According to r²SCAN with HSE06 band edges, NiSi₂/InGaP₂(001) (remark: this method failed a lab check: a barrier's change between two contacts on one III–V crystal; this method failed a lab check: a barrier's change between two nitrides or other such compounds on Si or Ge) has an n-type Schottky barrier of 1.15 eV and a p-type Schottky barrier of 0.578 eV.
At the r²SCAN+rVV10 level, a CaBr₂(100)/BaSiO₃(001) stack, lattice match 2 shows an interfacial work of separation of 0.244 J/m^2, a shortest nearest-neighbor distance across the interface of 2.17 angstrom and an interfacial dipole energy of 1.43 eV.
At the r²SCAN+rVV10 level, Ag(111) on TiO2(001) (anatase structure) (remark: this method failed a lab check: a work of adhesion's change between two substrates) shows an interfacial work of separation of 0.720 J/m^2, a work of adhesion (limited to the metal's work of cohesion) of 0.724 J/m^2 and a wetting angle of 115 degrees.
According to r²SCAN+rVV10, a Si₂CN₄(100)/RuSi(110) stack, lattice match 2 has an interfacial work of separation of 1.85 J/m^2, a shortest nearest-neighbor distance across the interface of 1.79 angstrom and an interfacial dipole energy of -0.0727 eV.
According to r²SCAN+rVV10, a t-HfO₂(101)/Bi₂Te₂Se(0001) stack has an interfacial work of separation of 0.397 J/m^2, a shortest nearest-neighbor distance across the interface of 2.96 angstrom and an interfacial dipole energy of 0.215 eV.
At the HSE06 with spin-orbit coupling where it matters, over all directions level, silicon monotelluride (SiTe) (R3m) shows an electron band mass of 0.16 m0.
According to r²SCAN+rVV10, a Li(110)/Fe₃Al(100) stack, lattice match 4 has an interfacial work of separation of 2.27 J/m^2, a shortest nearest-neighbor distance across the interface of 2.65 angstrom and a Φ(Li) − Φ(Fe₃Al) of -0.744 eV.
According to r²SCAN+rVV10, P63/mmc Ta2AlC(0001) on I4/m Ba2CaWO6(101) has a shortest nearest-neighbor distance across the interface of 1.81 angstrom and an interfacial dipole energy of 4.14 eV.
At the HSE06 + spin-orbit coupling level, the junction between AlGaSb (93.75% Al) and AlAsSb (87.5% Sb), strained to AlAs₀.₁₂₅Sb₀.₈₇₅ (001) shows a CBO (AlAs₀.₁₂₅Sb₀.₈₇₅ − Al₀.₉₃₇₅Ga₀.₀₆₂₅Sb) of -0.00859 eV, a VBO (Al₀.₉₃₇₅Ga₀.₀₆₂₅Sb − AlAs₀.₁₂₅Sb₀.₈₇₅) of 0.114 eV, a calculated bandgap of Al₀.₉₃₇₅Ga₀.₀₆₂₅Sb of 1.41 eV and a calculated bandgap of AlAs₀.₁₂₅Sb₀.₈₇₅ of 1.52 eV.
According to r²SCAN+rVV10, a CuGaS₂(101)/hexagonal MoTe₂(0001) stack has an interfacial work of separation of 0.271 J/m^2, a shortest nearest-neighbor distance across the interface of 2.67 angstrom and an interfacial dipole energy of 0.486 eV.
At the r²SCAN+rVV10 level, a HgCdTe₂(001) [zincblende (100)]/Ba₂ZnN₂(101) stack, lattice match 2 shows an interfacial work of separation of 0.932 J/m^2, a shortest nearest-neighbor distance across the interface of 2.21 angstrom and an interfacial dipole energy of 3.39 eV.
At the r²SCAN+rVV10 level, a rhombohedral MoS₂(0001)/PdF₄(100) stack shows an interfacial work of separation of 0.706 J/m^2, a shortest nearest-neighbor distance across the interface of 2.65 angstrom and an interfacial dipole energy of -4.46 eV.
At the r²SCAN level, Hf4GaC2 (P63/mmc) shows a density of 11.79 g cm⁻³, a decomposition energy (negative if stable) of 74 meV per atom, a cohesive energy Ec of 7.01 eV per atom and a DOS at the Fermi level of 0.30 per eV per atom.
At the r²SCAN+rVV10 level, a TbN(100)/AlInN₂(100) [wurtzite (11-20)] stack shows an interfacial work of separation of 1.37 J/m^2, a shortest nearest-neighbor distance across the interface of 2.26 angstrom and an interfacial dipole energy of -0.769 eV.
At the r²SCAN+rVV10 level, a PbS(110)/BaI₂(101) stack shows an interfacial work of separation of 0.458 J/m^2, a shortest nearest-neighbor distance across the interface of 3.04 angstrom and an interfacial dipole energy of -0.421 eV.
According to r²SCAN, HfZrC (Imma) has a G of 77 GPa and a Young's modulus of elasticity of 196 GPa.
At the r²SCAN+rVV10 with HSE06 band edges level, Pnma YScO3(001) on P42/mnm SnO2(100) shows a VBO (YScO₃ − SnO₂) of -0.170 eV and a CBO (YScO₃ − SnO₂) of 3.28 eV.
At the r²SCAN+rVV10 with HSE06 band edges level, Zn₃Mo₂O₉(001)/AgCl(111) shows a VBO (Zn₃Mo₂O₉ − AgCl) of -1.05 eV and a CBO (Zn₃Mo₂O₉ − AgCl) of 0.999 eV.
According to r²SCAN+rVV10 with HSE06 band edges, Pnma Pd3B(010) on P3121 GaPO4(10-10) (remark: this method failed a lab check: a barrier's change between two metals on one substrate) has an n-type Schottky barrier of 2.98 eV and a p-type Schottky barrier of 3.73 eV.
According to r²SCAN with HSE06 band edges, Mn₅Si₃/Ge(100) has an n-type Schottky barrier of 0.479 eV and a p-type Schottky barrier of 0.174 eV.
According to r²SCAN, BaNpO3 (Pm-3m) has a density of 8.05 g cm⁻³, a decomposition energy (negative if stable) of 44 meV per atom and a cohesive energy Ec of 6.37 eV per atom.
At the r²SCAN+rVV10 level, a ScAl₃(110)/MoO₃(100) stack shows a shortest nearest-neighbor distance across the interface of 1.77 angstrom and an interfacial dipole energy of -3.04 eV.
At the r²SCAN level, amorphous SiO2/HfO2 with an oxide layer of Na (remark: a learned potential made the glass) shows an increase in stack thickness of 1.55 angstrom and an energy per cation with respect to the bulk crystalline oxide of -1.29 eV.
At the r²SCAN+rVV10 level, a Pt₂Si₃(0001)/Ag(111) stack shows an interfacial work of separation of 2.22 J/m^2, a shortest nearest-neighbor distance across the interface of 2.69 angstrom and a Φ(Pt₂Si₃) − Φ(Ag) of 0.0176 eV.